Computed values

We ran r²SCAN on the (31-1) surface of NiCu3Ga [Cm] (no spin) and found that its surface energy σ is 1.47 J/m^2. We ran r²SCAN on an ordered NdGa₀.₅Al₀.₅O₃(010) slab [P2₁/c, no. 14] and found that its surface energy σ is 1.56 J/m^2. When a LiZnBeAlS₄(102) slab [I4̄, no. 82] is calculated with r²SCAN, the surface energy σ is 0.66 J/m^2. We ran r²SCAN on the (01-15) surface of EuHg7Zn8Se8S8 [R3m] and found that its surface energy σ is 0.38 J/m^2. When a CuAl₂PN₄(102) slab [I4̄2m, no. 121] is calculated with r²SCAN, the surface energy σ is 2.44 J/m^2. When a La₂AlRuO₆(211̄) slab [P2₁/c, no. 14] is calculated with r²SCAN, the surface energy σ is 1.30 J/m^2. We ran r²SCAN on the (100) surface of MgB2C2 [Pbcn] (remark: may be polar) and found that its surface energy σ is 1.69 J/m^2. We ran r2SCAN+rVV10 on a Rb₂VSe₃(001) slab [Cmcm, no. 63] and found that its surface energy σ is 0.29 J/m^2.